Compound, Space group, Case, Method, Remark, ΔEf [eV per atom]
trigonal SnPt3S2Se6, #156, -, r²SCAN, doubtful: it includes the strain energy of another functional's geometry, -0.4
monoclinic MgCuZn2O4, #6, -, DFT-LDA, -, -1.7
rhombohedral SnSb2Se2Te2, #160, -, DFT-LDA, -, -0.3
triclinic InGaAl10N6P6, #1, -, SevenNet-0 (machine-learned potential), -, -0.6
monoclinic In4Ga2As5P, #8, -, r²SCAN, -, -0.4
monoclinic Rb2K2Al3GaH16, #12, -, GGA-PBEsol, -, -0.1
rhombohedral ScInGa2O6, #146, -, DFT-LDA, doubtful: it includes the strain energy of another functional's geometry, -2.5
rhombohedral InGaS3, #155, -, PET-MAD-S 1.6 (machine-learned potential), -, -0.7
hexagonal TiTaSi2, #187, -, SCAN, -, -0.4
monoclinic SnGeS2Se2, #10, "2D sheet, 1-layer", PET-OMat-S (machine-learned potential), doubtful: it includes the strain energy of another functional's geometry, -0.2
tetragonal LaTeF, #129, -, SevenNet-0+D3(BJ) (machine-learned potential), -, -2.8
HfZrSiGeO8, I-4m2, -, revPBE, doubtful: it includes the strain energy of another functional's geometry, -2.6